First-principles data

At the PBEsol ΔSCF on r2SCAN+rVV10 geometries level, a C atom (bonded to H, 2 C and Hf) of intact adsorbed HfCp(NMe2)3 on hydroxyl-covered monoclinic HfO2(001) with a bridging OH density of 7.6 × 10¹⁴ cm⁻² (surface coverage 0.95 nm⁻²) (remark: its lab check passed, but had no case like this; partly dissociated, with a bond stretched by over 18%; at best metastable, as a reacted form is lower) shows a C 1s core-level binding energy (CLBE, from the surface's pre-adsorption vacuum level, aligned to one measured peak) of 288.70 eV.
At the DD-PBE0 on HSE06 geometries level, a zirconium–nitrogen defect pair (Zr_Si–N_O) in low quartz (SiO2) (charge +2, spin 1/2, about C1 symmetry, nucleus: Zr with 6 O at 1.87 to 2.89 Å and 1 N at 2.17 Å, part of the defect, 2.17 Å from the atom with the most spin) (remark: the isotropic part is numerically unsure by about 3 MHz; the isotropic part lacks core polarization) shows an a_iso(⁹¹Zr) of 18.8 MHz.